Simulation summary

compound; space group; case; method; remark; result; experiment
ZrB12(001) slab; Fm-3m; 3.7 Å slab; PET-OMAD-S (machine-learned potential); -; surface energy 3.6 J/m²; -
MnP-type MoAs; -; -; DFT-PBE; -; "lattice constant a 6.043 Å; lattice constant b 3.380 Å; lattice constant c 6.433 Å; density 8.639 g/cm³; mean distance to the nearest neighbour 2.547 Å; shortest distance between two atoms 2.547 Å"; -
Ga2CO; R3m; N atom occupying an O lattice site (NO), substituted fraction x = 1/7; DFT-PBEsol; -; substitution energy 1.9 eV; -
IrPtO4; P-421m; -; DFT-PBE; -; energy of formation -0.6 eV per atom; -
NbSiAs; P4/nmm; (100) surface, 5.2 Å film; PET-MAD-S 1.6 (machine-learned potential); -; surface energy 2.1 J/m²; -
ordered Ge1.5Si1.5N4; R-3m; neutral Si vacancy (VSi) (6-fold site), 28 atoms per supercell; DFT-PBE; doubtful; theoretical widest gap near the Fermi level 0.797 eV; -
rh-In2O3(0001) slab; -; 9.7 Å slab; DFT-PBE; -; ionization potential 6.5 eV; In2O3 (Ia-3): ionisation energy = 8.15 eV
VTa3O10; Amm2; neutral Ta vacancy (Vac_{Ta}) (site 3 of 3), 28 atoms per supercell; r2SCANh; -; theoretical gap between filled and empty levels 0.000 eV; -
delta-WN(11-20) slab; -; 8.6 Å slab; DFT-PBE; -; surface energy 1.7 J/m²; -
Fe4LaSb12; Im-3; -; DFT (r2SCAN); -; largest spin moment on one atom 0.550 μB; -
ordered Sn0.25Ge0.25Si0.5O2; P1; -; DFT-PBE; -; volume 17 Å³ per atom; -
NaBi; -; (110) film, about 12 Å thick ({100} on the underlying cubic axes); PBE+rVV10L; doubtful; density of states within about 0.2 eV of the Fermi level 0.646 states/eV per atom; -
ordered InSe0.5S0.5; P-3m1; -; PBE+D3(BJ)-ATM; -; theoretical band gap 0.6 eV; -
Ti2LaKO6; Fm-3m; -; PBE+U; -; "longitudinal speed of sound in a polycrystal 7.935 km/s; transverse speed of sound in a polycrystal 4.585 km/s; elastic Debye temperature 658.0 K"; -
SnPtS2Se2; Pm; sheet, 2 layers; r2SCAN+rVV10; doubtful; electron affinity 4.6 eV; -
CrOCl; Pmmn; -; rev-vdW-DF2; -; volume 16 Å³ per atom; -
TaSeS; R3m; atomically thin sheet, 1 monolayer; PBE+D3(BJ); -; "mean distance to the nearest neighbour 2.514 Å; height between the outermost atoms 3.244 Å; lattice constant a 3.375 Å"; -
Mo2SeTe3; P3m1; -; HSEsol; -; "theoretical widest gap near the Fermi level 0.601 eV; theoretical gap between filled and empty levels 0.601 eV"; -
Sn3Fe6Si2Ge; P-6m2; -; DFT-PBEsol; -; net moment 0.6 μB per atom; -
Rh3Si2(0001) slab; P-3m1; 15.1 Å slab; DFT-PBE; -; density of states within about 0.2 eV of the Fermi level 0.451 states/eV per atom; -
Al3MgB8; Pmmm; neutral Al vacancy (VAl) (site 2 of 2), pure-element reservoirs, 48-atom supercell; DFT (LDA); doubtful: it includes the strain energy of another functional's geometry; defect formation energy 1.1 eV; -
SnHfSe4; P-3m1; Cl atom occupying a Se lattice site (ClSe) (next to 3 Hf), substituted fraction x = 1/16; MACE-MPA-0+D3(BJ) (machine-learned potential); -; substitution energy -0.7 eV; -
AlCo; -; film with its surfaces parallel to the (100) planes, approximately 8 Å thick, indexed in the ordered unit cell, with Si on the outermost Al sites; DFT (LDA); -; net moment 0.3 μB per atom; -
Li4SO; P4/mmm; -; DFT (r2SCAN); -; volume 12 Å³ per atom; -